formula, case, theory, remark, result
amorphous In-Ga-Zn oxide (In:Ga:Zn = 4:2:3), "Zn atom (bonded to 4 O; 2.40 Å from the defect) at interstitial H (charge +1; as a hydroxyl; nearest metals Zn at 2.4 Å, Zn at 2.5 Å, Zn at 2.6 Å, In at 2.8 Å and In at 3.6 Å)", LAK on r2SCAN geometries, such values missed their lab check; a learned potential made the glass; includes a lasting rearrangement of the glass, ⁶⁷Zn C_Q 22.9 MHz
amorphous GaZnO_x (Ga/Zn = 1/5), "Zn atom (bonded to 3 O and 1 H; to 3 O without the defect; 1.95 Å from the defect) at interstitial H (charge -1; as H on metal; nearest metals Zn at 1.6 Å, Zn at 1.8 Å, Zn at 1.9 Å, Zn at 3.3 Å and Zn at 3.4 Å)", r²SCAN, such values missed their lab check; a learned potential made the glass; usually not the lowest form at this charge, ⁶⁷Zn C_Q 38.2 MHz; η (EFG) 0.45
a-InGaZnO (In:Ga:Zn = 1:3:6), "Zn atom (bonded to 4 O; 3.37 Å from the defect) at interstitial H (charge -1; as H on metal; nearest metals Ga at 1.6 Å, Zn at 1.9 Å, Zn at 2.6 Å, Ga at 2.7 Å and Ga at 3.1 Å)", r²SCAN, such values missed their lab check; a learned potential made the glass; usually not the lowest form at this charge, ⁶⁷Zn C_Q 35.8 MHz; η (EFG) 0.17
amorphous In-Ga-Zn oxide (In:Ga:Zn = 1:3:2), "Zn atom (with a share of the trapped electrons; neighbours O at 1.96, 2.00 and 2.04 Å; nearest metal Ga at 2.46 Å; 1.52 Å from the defect) at an O vacancy (charge 0; the missing O was bonded to 1 In, 1 Ga and 2 Zn; nearest metals Ga at 1.5 Å, Zn at 1.5 Å, Zn at 2.3 Å, In at 2.7 Å and Ga at 3.4 Å)", r²SCAN, "such values missed their lab check; a learned potential made the glass; the sign means little, as η is near 1", ⁶⁷Zn C_Q -12.8 MHz; η (EFG) 0.93
amorphous GaZnO_x (Ga/Zn = 1/2), "Zn atom (bonded to 4 O; 2.94 Å from the defect) at an O vacancy holding two H (charge +2; as one H on metal and a hydroxyl; the missing O was bonded to 1 Ga and 3 Zn; nearest metals Ga at 1.9 Å, Zn at 1.9 Å, Zn at 2.1 Å, Zn at 2.8 Å and Zn at 3.3 Å)", r²SCAN, such values missed their lab check; a learned potential made the glass, ⁶⁷Zn C_Q -32.4 MHz; η (EFG) 0.56
"a-InGaZnO₄ (low density, 5.53 g/cc)", "Zn atom (bonded to 4 O at 1.93 to 2.09 Å), melt-quench model no. 5, without defects", r2SCAN with semicore states, such values missed their lab check; a learned potential made the glass, ⁶⁷Zn C_Q 17.2 MHz
a-InGaZnO (In:Ga:Zn = 5:1:6), "Zn atom (bonded to 4 O; 2.52 Å from the defect) at an O vacancy (charge +2; the missing O was bonded to 2 In and 2 Zn; nearest metals Zn at 2.3 Å, In at 2.4 Å, Zn at 2.5 Å, In at 2.6 Å and Zn at 3.0 Å)", HSE06 on r2SCAN geometries, such values missed their lab check; a learned potential made the glass, ⁶⁷Zn C_Q 27.8 MHz
a-InGaZnO (In:Ga:Zn = 1:1:4), "Zn atom (with a share of the trapped electrons; neighbours O at 1.92, 1.96 and 1.98 Å; nearest metal Ga at 2.41 Å; 2.19 Å from the defect) at interstitial H (charge -1; as a hydroxyl; nearest metals Zn at 2.2 Å, Zn at 2.4 Å, Zn at 2.4 Å, Ga at 2.6 Å and In at 2.9 Å)", LAK on r2SCAN geometries, "such values missed their lab check; a learned potential made the glass; it may ionize in a larger cell; metals trap two of the electrons, and in HSE06 such forms are almost never as stable as charge +1", ⁶⁷Zn C_Q 14.5 MHz; η (EFG) 0.59
amorphous In-Zn oxide (In:Zn = 1:3), "Zn atom (bonded to 5 O; to 4 O without the defect; 2.34 Å from the defect) at interstitial H (charge +1; as a hydroxyl; nearest metals Zn at 2.3 Å, In at 2.5 Å, Zn at 2.7 Å, Zn at 2.7 Å and Zn at 2.8 Å)", LAK on r2SCAN geometries, such values missed their lab check; a learned potential made the glass; includes a lasting rearrangement of the glass, ⁶⁷Zn C_Q -12.4 MHz
a-InGaZnO (In:Ga:Zn = 1:1:2), "Zn atom (bonded to 4 O at 1.90 to 2.05 Å), melt-quench model no. 3, without defects", r²SCAN, such values missed their lab check; a learned potential made the glass, ⁶⁷Zn C_Q -18.5 MHz; η (EFG) 0.71
amorphous InZnO_x (In/Zn = 2/1), "Zn atom (bonded to 5 O at 1.94 to 2.26 Å), melt-quench model no. 1, without defects", r2SCAN with semicore states, such values missed their lab check; a learned potential made the glass, ⁶⁷Zn C_Q 21.6 MHz
a-InGaZnO (In:Ga:Zn = 3:1:2), "Zn atom (bonded to 4 O; to 5 O without the defect; 2.64 Å from the defect) at interstitial H (charge -1; as H on metal; nearest metals In at 1.8 Å, In at 2.1 Å, Zn at 2.6 Å, Ga at 3.1 Å and In at 3.2 Å)", HSE06 on r2SCAN geometries, such values missed their lab check; a learned potential made the glass; usually not the lowest form at this charge, ⁶⁷Zn C_Q -28.5 MHz
a-InGaZnO (In:Ga:Zn = 2:1:3), "Zn atom (bonded to 4 O; 3.42 Å from the defect) at interstitial H (charge -1; as H on metal; nearest metals Zn at 1.6 Å, Zn at 1.9 Å, Zn at 2.1 Å, Zn at 2.3 Å and Zn at 3.0 Å)", HSE06 on r2SCAN geometries, such values missed their lab check; a learned potential made the glass; usually not the lowest form at this charge, ⁶⁷Zn C_Q -16.2 MHz
amorphous GaZnO_x (Ga/Zn = 5/1), "Zn atom (bonded to 5 O at 1.95 to 2.14 Å), melt-quench model no. 2, without defects", HSE06 on r2SCAN geometries, such values missed their lab check; a learned potential made the glass, ⁶⁷Zn C_Q 27.6 MHz
amorphous InZnO_x (In/Zn = 1/1), "Zn atom (bonded to 4 O; 3.51 Å from the defect) at interstitial H (charge -1; as H on metal; nearest metals Zn at 1.7 Å, In at 1.8 Å, In at 3.1 Å, Zn at 3.1 Å and In at 3.3 Å)", r²SCAN, such values missed their lab check; a learned potential made the glass; usually not the lowest form at this charge; includes a lasting rearrangement of the glass, ⁶⁷Zn C_Q -22.0 MHz; η (EFG) 0.29
a-InGaZnO (In:Ga:Zn = 2:1:1), "Zn atom (bonded to 4 O at 1.91 to 2.05 Å), melt-quench model no. 4, without defects", r²SCAN, such values missed their lab check; a learned potential made the glass, ⁶⁷Zn C_Q 31.4 MHz; η (EFG) 0.62
amorphous InZnO_x (In/Zn = 1/2), "Zn atom (bonded to 5 O; to 4 O without the defect; 2.74 Å from the defect) at interstitial H (charge -1; as a hydroxyl; nearest metals Zn at 2.3 Å, Zn at 2.6 Å, Zn at 2.6 Å, Zn at 2.6 Å and Zn at 2.7 Å)", r²SCAN, "such values missed their lab check; a learned potential made the glass; it may ionize in a larger cell; metals trap two of the electrons, and in HSE06 such forms are almost never as stable as charge +1", ⁶⁷Zn C_Q 20.6 MHz; η (EFG) 0.13